First-principles data

InGa2Al (P4/mmm) | r2SCAN | plasma energy ħω_p 10.67 eV | rms Fermi velocity ⟨v_F²⟩^(1/2) 14.6 ×10⁵ m/s | interconnect figure of merit ρλ 6.55 ×10⁻¹⁶ Ω m² | min. plasma freq. 10.37 eV | maximum plasma energy ħω_p 10.82 eV | product of resistivity and electron mean free path along the most favourable axis 6.39 ×10⁻¹⁶ Ω m²
Y4Ni2Zn5 (P2/m) | r2SCAN | plasma energy ħω_p 3.89 eV | rms Fermi velocity ⟨v_F²⟩^(1/2) 4.13 ×10⁵ m/s | interconnect figure of merit ρλ 14.6 ×10⁻¹⁶ Ω m² | min. plasma freq. 3.17 eV | maximum plasma energy ħω_p 4.49 eV | product of resistivity and electron mean free path along the most favourable axis 11.6 ×10⁻¹⁶ Ω m²
Sc6Ge2PS3 (C2/m) | r2SCAN | plasma energy ħω_p 3.30 eV | rms Fermi velocity ⟨v_F²⟩^(1/2) 6.14 ×10⁵ m/s | interconnect figure of merit ρλ 29.0 ×10⁻¹⁶ Ω m² | min. plasma freq. 3.05 eV | maximum plasma energy ħω_p 3.42 eV | product of resistivity and electron mean free path along the most favourable axis 26.2 ×10⁻¹⁶ Ω m²
VCrP2 (Pmc21) | r2SCAN | plasma energy ħω_p 0.71 eV | rms Fermi velocity ⟨v_F²⟩^(1/2) 2.20 ×10⁵ m/s | interconnect figure of merit ρλ 229 ×10⁻¹⁶ Ω m² | min. plasma freq. 0.62 eV | maximum plasma energy ħω_p 0.86 eV | product of resistivity and electron mean free path along the most favourable axis 168 ×10⁻¹⁶ Ω m²
BaAg3Si2 (C2/m) | r2SCAN | plasma energy ħω_p 4.04 eV | rms Fermi velocity ⟨v_F²⟩^(1/2) 5.25 ×10⁵ m/s | interconnect figure of merit ρλ 17.2 ×10⁻¹⁶ Ω m² | min. plasma freq. 3.06 eV | maximum plasma energy ħω_p 5.04 eV | product of resistivity and electron mean free path along the most favourable axis 11.8 ×10⁻¹⁶ Ω m²
W3IrB3 (Cmcm) | r2SCAN | plasma energy ħω_p 4.00 eV | rms Fermi velocity ⟨v_F²⟩^(1/2) 3.78 ×10⁵ m/s | interconnect figure of merit ρλ 12.8 ×10⁻¹⁶ Ω m² | min. plasma freq. 3.61 eV | maximum plasma energy ħω_p 4.61 eV | product of resistivity and electron mean free path along the most favourable axis 10.1 ×10⁻¹⁶ Ω m²
Pd4SnSb3 (Imm2) | r2SCAN | plasma energy ħω_p 5.78 eV | rms Fermi velocity ⟨v_F²⟩^(1/2) 8.51 ×10⁵ m/s | interconnect figure of merit ρλ 13.2 ×10⁻¹⁶ Ω m² | min. plasma freq. 5.31 eV | maximum plasma energy ħω_p 6.14 eV | product of resistivity and electron mean free path along the most favourable axis 11.8 ×10⁻¹⁶ Ω m²
Mn2Co2NiRhGa2 (P-4m2) | r2SCAN | plasma energy ħω_p 4.21 eV | rms Fermi velocity ⟨v_F²⟩^(1/2) 4.83 ×10⁵ m/s | interconnect figure of merit ρλ 14.2 ×10⁻¹⁶ Ω m² | min. plasma freq. 4.20 eV | maximum plasma energy ħω_p 4.21 eV | product of resistivity and electron mean free path along the most favourable axis 13.9 ×10⁻¹⁶ Ω m²
MgPt2Zn (P4/mmm) | r2SCAN | plasma energy ħω_p 6.44 eV | rms Fermi velocity ⟨v_F²⟩^(1/2) 10.4 ×10⁵ m/s | interconnect figure of merit ρλ 13.0 ×10⁻¹⁶ Ω m² | min. plasma freq. 5.89 eV | maximum plasma energy ħω_p 7.42 eV | product of resistivity and electron mean free path along the most favourable axis 9.96 ×10⁻¹⁶ Ω m²
Sc5IrCu4 (P4/mmm) | r2SCAN | plasma energy ħω_p 4.64 eV | rms Fermi velocity ⟨v_F²⟩^(1/2) 4.87 ×10⁵ m/s | interconnect figure of merit ρλ 11.6 ×10⁻¹⁶ Ω m² | min. plasma freq. 4.21 eV | maximum plasma energy ħω_p 4.84 eV | product of resistivity and electron mean free path along the most favourable axis 10.6 ×10⁻¹⁶ Ω m²
CaMgIr (P-62m) | r2SCAN | plasma energy ħω_p 3.09 eV | rms Fermi velocity ⟨v_F²⟩^(1/2) 4.12 ×10⁵ m/s | interconnect figure of merit ρλ 22.7 ×10⁻¹⁶ Ω m² | min. plasma freq. 2.98 eV | maximum plasma energy ħω_p 3.28 eV | product of resistivity and electron mean free path along the most favourable axis 21.0 ×10⁻¹⁶ Ω m²
CePa8 (I4/mmm) | r2SCAN | plasma energy ħω_p 7.00 eV | rms Fermi velocity ⟨v_F²⟩^(1/2) 5.31 ×10⁵ m/s | interconnect figure of merit ρλ 5.58 ×10⁻¹⁶ Ω m² | min. plasma freq. 6.98 eV | maximum plasma energy ħω_p 7.00 eV | product of resistivity and electron mean free path along the most favourable axis 5.55 ×10⁻¹⁶ Ω m²
Zr2NiSn (P21/m) | r2SCAN | plasma energy ħω_p 3.44 eV | rms Fermi velocity ⟨v_F²⟩^(1/2) 3.58 ×10⁵ m/s | interconnect figure of merit ρλ 15.8 ×10⁻¹⁶ Ω m² | min. plasma freq. 2.65 eV | maximum plasma energy ħω_p 4.25 eV | product of resistivity and electron mean free path along the most favourable axis 10.7 ×10⁻¹⁶ Ω m²
SrHf4Te8 (C2/m) | r2SCAN+rVV10 | plasma energy ħω_p 2.68 eV | rms Fermi velocity ⟨v_F²⟩^(1/2) 5.00 ×10⁵ m/s | interconnect figure of merit ρλ 35.1 ×10⁻¹⁶ Ω m² | min. plasma freq. 0.43 eV | maximum plasma energy ħω_p 3.31 eV | product of resistivity and electron mean free path along the most favourable axis 23.5 ×10⁻¹⁶ Ω m²
CsCl-type TiIr | r2SCAN | plasma energy ħω_p 5.40 eV | rms Fermi velocity ⟨v_F²⟩^(1/2) 4.20 ×10⁵ m/s | interconnect figure of merit ρλ 7.59 ×10⁻¹⁶ Ω m² | spin polarization of the current 54 %
CuNiCr4Se8 (F-43m) | r2SCAN | plasma energy ħω_p 1.38 eV | rms Fermi velocity ⟨v_F²⟩^(1/2) 1.80 ×10⁵ m/s | interconnect figure of merit ρλ 66.0 ×10⁻¹⁶ Ω m² | spin polarization of the current -59 %